First-principles data

compound & space group & functional & reaction energy ΔE_rxn for loss of As(s) [eV per As atom] & first-step mass loss due to As release [%] \\
\hline
LaAsTe & Pnma & r²SCAN & 0.22 & 14.6 \\